1. hexagonal SrPdP(112̄0) surface (P6₃/mmc), 10.2-Å-thick slab: HSE03 electron work function 3.66 eV
2. tetragonal Pt₅PdZn₄(110) surface (P4/mmm), 7.9-Å-thick slab: HISS electron work function 4.97 eV
3. tetragonal Mg₂Hf₂Ti(110) surface (I4/mmm), 4.2-Å-thick slab: DFT-PBEsol electron work function 3.64 eV
4. monoclinic Pt₄CuSn(100) surface (C2/m), 6.6-Å-thick slab: HSE03+SOC electron work function 5.11 eV
5. Rh3Pt7 (C2/m), (100) surface, 13.7 Å film: DFT-PBEsol electron work function 4.98 eV
6. orthorhombic WOF₃ (Cmcm), free-standing 2D crystal, 2-layer: DFT-HSE06 electron work function 5.44 eV
7. FeCo₄Pt, (101̄0)-oriented film, roughly 10 angstroms thick: DFT-HSE06 electron work function 4.28 eV
8. ordered As₂S₁.₅Te₁.₅, bismuth substituting for tellurium (6-fold site) in a sheet, site fraction 1/6: PBEsol+D3(BJ) (remark: doubtful) electron work function 5.35 eV
9. FeCoNi, (001)-oriented film, about 11 Å thick, orientation given in the ordered crystal's axes, with aluminum in place of the outermost iron: HISS (remark: doubtful: the cells may be in different spin or electronic states, so their differences needn't come from the stated change) electron work function 4.05 eV
10. monoclinic Ru₅Rh(010) surface (Cm), 4.0-Å-thick slab: DFT-HSE06 electron work function 4.36 eV
11. hexagonal Cr₄GeC₂As(112̄0) surface (P6̄m2), 7.3-Å-thick slab: DFT-PBEsol electron work function 4.61 eV
12. hexagonal Ti₄BiN₂S(112̄0) surface (P6̄m2), 8.0-Å-thick slab: r2SCAN+SOC electron work function 3.78 eV